Simulation summary

Task: estimate the DFT (PBEsol) result for the band of the C-C stretch of CH bonded to two C and Ru (mixed with the skeletal bend at Ru bonded to five C and two O; the lower in wavenumber of 2 such; one mode per cell) at the reacting site after the step O-H* + RuCp2 → O-Ru(C5H5)* + CpH on α-cristobalite SiO2(101) slab bearing 4.9 single silanols (≡Si-OH) per square nanometer of surface (1.6 nm² cell) (remark: the product may have lower forms).
Answer: average interatomic distance in the bonds that stretch 1.440 Å

Q: What does r²SCAN+rVV10//rev-vdW-DF2 give for the reaction Mo((CH3)3CN)2(N(CH3)2)2* + O* → Mo((CH3)3CN)2(CH3NCH2)(N(CH3)2)* + OH* on Mo(321) (remark: this method puts whole depositions too far uphill)?
A: The surface reaction energy ΔE, each adsorbate in its own cell is -0.79 eV.

Q: What does HSE06 on r²SCAN+rVV10 geometries give for layered hexagonal (held flat) GaN with Hf on 6.25% of the cation sites and compensating vacancies on 2.08% of the cation sites (stress-free, one quasi-random Ga44Hf3N48 cell) (remark: not checked against measurements)?
A: The valence-band maximum relative to that of the wurtzite phase, aligned at the anions is -0.41 eV and the conduction-band offset relative to the wurtzite phase, aligned at the anions is -0.03 eV.

Task: estimate the r²SCAN+rVV10 result for a vacancy of O at the 180° domain wall on (010) in polar orthorhombic (Pca21) HfO2 (with the tetragonal pattern kept and the polar layers in register, charge +2, defect at (0.25, 0.25, 0.25) of the non-polar parent's cell, 4-fold O site, one defect per 53 Å² of wall, wall moving with oxygen staying in its cation tetrahedron) (remark: not checked against measurements).
Answer: activation energy for motion of an equal area of pristine domain wall 0.264 eV

Task: estimate the ωB97M-V/SMD//B3LYP-D4 result for the second transition state in the aqueous cleavage of the Si-O bond of Si(OSiH3)F2-OSiH3 (a cluster model of SiO2) by water (helped by H2SO4) (3 further explicit waters, etchant at 1 mol/L, its parts already together, associative path; at this point: 2 H transfers).
Answer: Wiberg bond index (WBI) for the Si-O bond to the departing group 0.50, IAO partial charge of the central Si 1.97 e and leaving O atom charge (IAO) -0.95 e

Q: What does DD-RSH-CAM give for Zn on Zr's site in HfZrO4 in P-1 (an ordered alloy) (remark: this charge state isn't settled)?
A: The nearest-neighbor Zn-O distance (charge state 0) is 2.00 Å, the off-centre displacement of the Zn atom at charge 0 is 0.31 Å, the nearest-neighbor Zn-O distance (charge state -2) is 2.00 Å and the off-centre displacement of the Zn atom at charge -2 is 0.13 Å.

Q: What does r²SCAN-D4/SMD//B3LYP-D4 give for the aq. reaction producing H2 + GeH(OH)(GeH3)2 from H2O + GeH2(GeH3)2 (undissociated molecules at 1 mol/L in pure water, no explicit solvent) (remark: checked against only a few measurements)?
A: The reaction Gibbs energy ΔrG at 25 °C is 1.1 kJ mol⁻¹.

Task: estimate the LC-ωPBE-D3(BJ)/SMD//B3LYP-D4 result for the aqueous cleavage of the Ti-N bond of Ti(OH)3-NHTi(OH)3 (a cluster model of the oxidised surface of a nitride of Ti) by H2SO4 (3 further explicit waters, etchant at 1 mol/L, its parts already together, a second alternative to the lowest path found, a path on which the metal first binds the new group) (remark: this method missed its lab check; the metal has fewer neighbors than in many solids, so may react far more easily than its film; the metal may hold too few waters; ωB97M-V's barriers on metals are below measured ones; forms with a further bridge, which can be much lower, were left out).
Answer: Gibbs free energy barrier at 25 °C (largest rise from the reactants or any preceding minimum) 51.7 kJ mol⁻¹

Task: estimate the rev-vdW-DF2 result for BH2N(C(CH3)(NCH3))(CH3) adsorbed on the Ru(10-15) surface (remark: this method missed its lab check on binding energies).
Answer: harmonic free energy of adsorption at 10 Pa and 200 °C -2.13 eV, harmonic free energy of adsorption at 10 Pa and 300 °C -1.80 eV and harmonic free energy of adsorption at 10 Pa and 400 °C -1.47 eV

Q: What does r²SCAN-D4//ωB97X-D3(BJ) give for the loss of H⁻ from SnH3Br on gas-phase electron attachment to leave neutral SnH2Br (remark: not checked against measurements)?
A: The thermochemical threshold Eth(0 K) is 2.31 eV.

Q: What does rev-vdW-DF2//r²SCAN+rVV10 give for bis(acetylacetonato)dioxomolybdenum adsorbed on a full inhibitor layer of aniline (bound by aniline → C6H6N* + ½ H2; 2.0 per nm²), less one molecule per cell, on bare W(110) (1.48 nm² cell) (remark: not checked against measurements)?
A: The E_ads of the molecule (negative = bound) is -5.28 eV.

Q: What does ωB97M(2)//PBE0-D3(BJ) give for the gas-phase reaction SiMe3(NH2) → SiMe3 + NH2 (remark: not checked against measurements)?
A: The bond dissociation enthalpy, ΔH_298 is 459.8 kJ mol⁻¹.

Task: estimate the r²SCAN molecular dynamics result for the recoil ejection of Al from the surface of bare α-Al2O3(0001) (kick along the outward normal to the Al atom, which has 6 Al-O bonds to the surface and lies 1.01 Å below the highest atom, 1.37 nm² cell at 0 K, one trajectory after a recoil of 25.2 eV).
Answer: height of the Al atom above its initial position at 34.21 fs 3.57 Å, height of the Al atom above its initial position at 40.36 fs 4.02 Å, height of the Al atom above its initial position at 48.51 fs 4.56 Å, height of the Al atom above its initial position at 56.12 fs 5.00 Å, height of the Al atom above its initial position at 66.42 fs 5.53 Å and height of the Al atom above its initial position at 78.17 fs 6.07 Å

Q: What does r²SCAN-D4//ωB97X-D3(BJ) give for gaseous ZrO(OH) (name: hydroxooxozirconium) (remark: not checked against measurements)?
A: The vertical ionization energy is 6.75 eV, the adiabatic ionization energy is 6.70 eV, the electron affinity (vertical) is 0.89 eV, the adiabatic electron affinity (EA_a) is 0.96 eV and the E(neutral) − E(anion) at the anion's equilibrium geometry is 0.97 eV.

Task: estimate the r2SCAN meta-GGA result for HfSn2 in P6222 (r2SCAN structure).
Answer: ρ₀λ product along a (constant mean free path approximation) 15.1 ×10⁻¹⁶ Ω m², ρ₀λ product along c (constant mean free path approximation) 19.1 ×10⁻¹⁶ Ω m² and resistivity scaling figure of merit ρλ (constant-λ approximation, from orientation-averaged σ) 16.2 ×10⁻¹⁶ Ω m²

Task: estimate the ωB97M-V//ωB97X-D3(BJ) result for the gas-phase dissociative ionization e⁻ + MoCp(CO)(NO) → MoCp(NO) + CO⁺ + 2 e⁻ (remark: not checked against measurements; the double hybrid and the other functionals disagree; a ground state's spin is unsure; spin-contaminated).
Answer: thermochemical threshold Eth(0 K) 16.12 eV

Task: estimate the ωB97M-V//ωB97X-D3(BJ) result for the gas-phase dissociative electron attachment e⁻ + Mn(MeCp)(CO)3 → Mn(CO)3⁻ + MeCp (remark: not checked against measurements; the double hybrid and the other functionals disagree; a ground state's spin is unsure; spin-contaminated).
Answer: thermochemical threshold Eth(0 K) 3.54 eV

Task: estimate the HISS result for P at the N position (P_N) in β-silicon nitride (on the N site with 3 Si neighbours at a mean 1.73 Å, net spin 1 μB at charge +1 and 0 μB at charge 0, in a metastable form at charge 0) (remark: one charge is never the lowest (negative U)).
Answer: total mass-weighted distortion ΔQ (+1/0) 1.04 amu^½ Å and largest atom displacement on changing charge state, +1/0 0.14 Å

Task: estimate the HSE06 hybrid DFT result for vanadium at the La position in hexagonal lanthana (in its lowest form at each charge) (remark: not checked against measurements).
Answer: charge-state +1 relaxation volume, Fermi level pinned to the valence band edge -0.2 Å³ and charge-state +1 relaxation volume, Fermi level pinned to the conduction band edge 0.6 Å³

Task: estimate the LC-ωPBE-D3(BJ)/SMD//B3LYP-D4 result for Si–O bond scission by aqueous HF in the presence of H3O⁺ for the SiH(OSiH3)2–OSiH3 cluster model of hydrogen silsesquioxane (HSQ) (3 further explicit waters, etchant at 1 mol/L, its parts already together, associative path) (remark: this method missed its lab check; in ωB97M-V/SMD it lies below a neighboring minimum, so is no barrier from that side).
Answer: G_rel(TS2) at 25 °C (Si–O bond rupture, isolated reactants = 0) 56.3 kJ mol⁻¹

Q: What does r2SCAN meta-GGA give for the 12 O atoms (those within 4 Å of the defect) at interstitial H (charge -1; as H on metal; nearest metals In at 1.8 Å, In at 2.0 Å, Ga at 2.1 Å, In at 2.6 Å and In at 3.5 Å) in amorphous oxide with a metal composition of In:Ga:Zn = 4:2:3 (remark: not checked against measurements; a learned potential made the glass; usually not the lowest form at this charge; without the cell's charged background, about 0.2 eV higher per unit of positive charge)?
A: The site-averaged initial-state O 1s CLBE shift relative to the same sites without the defect is -0.23 eV.

Task: estimate the PBE0-D3(BJ)//ωB97X-D3(BJ) result for the gas-phase reaction H2O + cyclo[OSiH2OSiH2] → HOSiH2OSiH2OH (second reactant: a molecular model of a siloxane ring of two Si; surface modeled: silica) (remark: not checked against measurements).
Answer: enthalpy barrier at 298 K with respect to the free reactants on the singlet potential energy surface 37.1 kJ mol⁻¹

Task: estimate the r²SCAN+rVV10 result for one H2O molecule in amorphous silicon oxyfluoride (SiOF) whose F atomic fraction is 7% (represented by Si36F8O68) (at one cell's bottleneck, in a ring of 7 Si and 7 O atoms, centred 2.08 Å from the nearest atom of the undisturbed glass, closest contact H to O 2.17 Å, at the transition state) (remark: the glass is a bond-switching model; one of the path's saddles is unconfirmed, so the barrier may be too low).
Answer: ω_harm of the guest (highest mode, fixed host) 3850 cm⁻¹, 2nd highest harmonic eigenfrequency of the guest with the glass immobilised 3750 cm⁻¹, 3rd highest harmonic normal-mode frequency of the gas species with the glass network fixed 1600 cm⁻¹, 4th highest harmonic vibrational wavenumber of the guest in the rigid glass 410 cm⁻¹, 5th highest harmonic vibrational wavenumber of the guest in the rigid glass 360 cm⁻¹ and 6th highest harmonic vibrational wavenumber of the guest in the rigid glass 260 cm⁻¹

Task: estimate the DD-RSH-CAM result for vanadium at the Al position in Al7BN8 in Cm (an ordered alloy, on the 4b site with 4 N neighbours at a mean 1.90 Å).
Answer: nearest-neighbor V-N distance (charge state -4) 2.04 Å and off-centre displacement of the V atom at charge -4 0.28 Å